Computed values

Compound & System & Theory & Remark & Work function Φ of the uncoated substrate [eV] \\
\hline
bare Cu(100) & ordered monolayer of the thiol C6H6S (R-SH → RS* + ½ H2, R = phenyl), 5.26 molecules per nm², 2 per cell & optB88-vdW on rev-vdW-DF2 geometries & not checked against measurements; noisy by about 0.05 eV & 4.83 \\